| Compound | Case | Theory | Remark | Result |
|---|---|---|---|---|
| α-cristobalite SiO2(101) with 4.9 Q³ silanols/nm² | C atom (bonded to 3 C and Sr; one of 10 alike) of intact adsorbed Sr(C5Me5)2, coverage 0.61 × 10¹⁴ cm⁻² | r2SCAN+rVV10 | at best metastable, as a reacted form is lower | lower end of the C–C bond-length range 1.42 Å; largest bonded C–C distance 1.50 Å; bond length d(C-Sr) 2.85 Å; height relative to the topmost heavy atom of the surface before adsorption 2.8 Å |
| aqueous oxidation of the Si-Si bond of Si(OH)3-SiH2BH3⁻ (a cluster model of boron-doped silicon) by H2O2 | concerted oxidation with 3 additional explicit waters, etchant concentration 1 mol L⁻¹ | PBE0-D3(BJ)/SMD//B3LYP-D4 | this method missed its lab check; the change with temperature is unreliable | per-bond log10 TST rate (rate in s⁻¹) for 1 M etchant at T = 80 °C -5.0 |
| beta-Ga2O3 | magnesium–germanium complex (Mg_Ga–Ge_Ga), charge +1, spin 1/2, on the Ga site with 4 O at a mean 1.84 Å and the Ga site with 6 O at a mean 2.00 Å, about C1 symmetry, nucleus: Ga with 4 O at 1.82 to 1.91 Å, 3.27 Å from the atom with the most spin | DD-PBE0 on HSE06 geometries | the sign means little, as η is near 1 | nuclear quadrupole coupling constant (NQCC) of gallium-69 26.2 MHz |
| Si_Ga substituent at a Ga dangling-bond site with three N back-bonds near the SiO2/polar-Al0.25Ga0.75N interfaces | Al0.25Ga0.75N side of interface 1 with SiO2 (Al0.25Ga0.75N(0001), metal polarity), distance 0.5 Å | HSE | one site in one model; the defect moves or rebonds away from this site | net spin moment, q = -2 0.00 μB; nearest-neighbor distance of the Si atom, to N, charge state -2 1.814 Å; q_IAO(Si), charge state -2 0.72 e |
| fluorinated monoclinic HfO2(-111), with 18.3 F per nm² | one impact of a neutral 75 eV Ar atom, incident along the normal, aimed at a point 0.1 Å from the highest Hf atom, on a line that passes 0.54 Å from F 1.8 Å above the top and 0.10 Å from Hf at the top, slab at 0 K, depths below the host's highest atom, negative above it | r2SCAN molecular dynamics | one trajectory, not a mean | ΔPE at 154.3 fs 26.27 eV; ΔPE at 488.7 fs 17.20 eV |
| atomic N adsorbed on AlN(10-10), with one NH2 on each top Al and one H on each top N | coverage 1.08 per nm², reacted: N2H2 (with NH2 from the surface, on Al) | rev-vdW-DF2//r2SCAN+rVV10 | not checked against measurements; other products may be lower | reactive adsorption energy relative to the gas-phase molecule (negative = exothermic) -2.84 eV |
| H-passivated diamond(111) with a single H on each top-layer C | band of the torsion of CH3 bonded to N (the higher in wavenumber of 2 such; 3 modes per cell) at the reacting site after the step C-H* + Hf(NMe2)4 → C-Hf(NMe2)3* + HNMe2, lateral cell size 0.9 nm² | r2SCAN+rVV10 | the product may have lower forms | share of the assigned vibration in the band 72 % |
| bare Ag(111) substrate | ordered monolayer of the amine C12H27N (R-NH2 → RNH2*, R = dodecyl), areal density 4.63 nm⁻², 1-molecule supercell | optB88-vdW on rev-vdW-DF2 geometries | not checked against measurements | reaction energy per molecule relative to the uncoated surface and gas-phase molecules (negative = favorable) -1.82 eV |
| a shorted capacitor of polar (Pca21) Hf0.5Zr0.5O2 (111) between Rh(111) electrodes | 6 cation planes thick, ordered alloy, fcc Rh strained to fit the film, abrupt single-domain model, polarization counted from cubic fluorite, with 1/2 O removed and 1/2 F added for each outermost cation at its top interface, polarized toward the top interface | TASK on r2SCAN+rVV10 geometries | not checked against measurements | shift in the top-electrode electron injection barrier, referenced to the stoichiometric interface -0.18 eV |
| amorphous In-Ga-Zn oxide (In:Ga:Zn = 1:4:1) | Ga atom (bonded to 4 O; 2.46 Å from the defect) at interstitial H (charge +1; as a hydroxyl; nearest metals Zn at 2.4 Å, Ga at 2.5 Å, Ga at 2.5 Å, In at 2.7 Å and In at 2.8 Å) | r²SCAN | not checked against measurements; a learned potential made the glass; without the cell's charged background, about 0.2 eV higher per unit of positive charge; with the core hole its sign may differ | initial-state Ga 1s core-level binding energy shift relative to the Ga average in the defect-free film 0.21 eV; initial-state Ga 1s core-level shift (CLS) from the same atom's binding energy in the pristine structure 0.07 eV |
| α-AlF3(01-12) at its fivefold site | ligand transfer F* + BCl3 → Cl* + BFCl2, which hands Cl to a top Al atom (originally bonded to 5 F; already with 2 Cl in place of as many F), 1.92 nm² cell | rev-vdW-DF2//r2SCAN+rVV10 | not checked against measurements; other bonds change too; the ligand ends on another atom | reaction energy from the separated reactants to the separated products -0.32 eV |
| GaP | vacancy–nitrogen complex (V_Ga–N_P), charge -3, atom: N with 3 Ga at 1.91 Å, part of the defect | HSE06 ΔSCF on r2SCAN geometries | such values missed their lab check; one k-point can split like atoms by about 0.3 eV | N 1s binding energy minus that of nitrogen substituting for phosphorus in charge state 0 -2.19 eV |
| SiH2I adsorbed on Ni-terminated δ-Ni2Si(100) (axes b < a < c) precovered with 13.4 Si per nm² | 1.05 nm² cell | optB88-vdW//rev-vdW-DF2 | the same calculation in rev-vdW-DF2 missed its lab check on clean surfaces; the surface itself rearranges; a pose with a barely broken bond is lower; an adsorbed state may be short-lived | adsorption energy relative to that on the clean surface (positive = destabilized) 0.90 eV |
| solid B3S3Br3 (SMILES BrB1SB(Br)SB(Br)S1) | molecular solid crystallizing in P21/c, primitive cell containing 4 formula units | PBE0-D4//rev-vdW-DF2 | the same calculation in rev-vdW-DF2 missed its lab check on differences between like compounds; melting and decomposition are ignored | log10 of the 25 °C saturation vapor pressure in Pa -2.3; log10 of the 50 °C saturation vapor pressure in Pa -0.9; log10 of the 100 °C saturation vapor pressure in Pa 1.2; log10 of the 150 °C saturation vapor pressure in Pa 2.7; solid–vapour equilibrium temperature at 1 Torr 402 K |
| amorphous InZnO_x (In/Zn = 1/2) | Zn atom (neighbours O at 1.92, 1.94, 2.01 and 2.11 Å; nearest metal Zn at 2.67 Å; 2.46 Å from the defect) at an O vacancy (charge +2; the missing O was bonded to 5 Zn; nearest metals Zn at 2.0 Å, Zn at 2.1 Å, Zn at 2.1 Å, Zn at 2.5 Å and Zn at 2.5 Å) | HSE06 ΔSCF on r2SCAN geometries | not checked against measurements; a learned potential made the glass; includes a lasting rearrangement of the glass; without the cell's charged background, about 0.2 eV higher per unit of positive charge | Zn 2p core-level binding energy shift relative to the Zn average in the defect-free film -0.20 eV |
| Zn on Si's site near the interface of amorphous SiO2 on amorphous InGaZnO4 | 5.7 Å into the amorphous SiO2 from interface 2, at a site bonded to 4 O | r²SCAN | one site in one model; a metastable level in HSE06; includes a wider rearrangement of the stack; the same calculation in HSE06 missed its lab check | (-1/-2) charge transition level above the VBM of amorphous InGaZnO4 1.29 eV |